DFT results

formula & symmetry & case & theory & remark & result \\
\hline
CdTe & F-43m & interstitial Ag at the Te core of the 30° Shockley partial, Burgers vector 1/6⟨112⟩, line along ⟨110⟩, glide plane (111), lowest core structure found, one defect per 18.5 Å of line & r2SCAN meta-GGA & - & distance between Ag and its closest neighboring atom at the core, charge +1 2.64 Å; q_Löwdin(Ag) at the dislocation core, defect charge q = +1 0.35 e; distance of the lowest-energy site from the dislocation core centre, charge state +1 1.8 Å; excess Voronoi volume, in the undecorated dislocation core, of the lowest-energy site for defect charge +1 -0.2 % \\
one extra Ag atom in 7% F fluorosilicate glass (SiOF) & - & defect charge -1, energetically preferred site of each cell, arithmetic mean over cells & r2SCAN meta-GGA & this method missed its lab check; the glass is a bond-switching model & separation of the silver atom from its closest neighbor 2.54 Å \\